DFT results

r2SCAN meta-GGA run on IrGa3 (space group P42/mnm), (111) surface finished: IP = 4.59 eV